Computed values

compound & case & functional & calculated lowest direct bandgap [eV] & strain energy E$_s$ [meV/atom] & shear stress τ [GPa] & measured \\
\hline
tetragonal InAgS$_2$ & shear strain of +1.5% between the [100] and [001] directions & HSE & 1.518 & 0.427 & 0.366 & unstrained InAgS2 (chalcopyrite, I-42d): band gap 1.9 eV \\